Task: estimate the HSE06 result for Rb₂InBiBr₆ [No. 225].
Answer: computed band gap 1.26 eV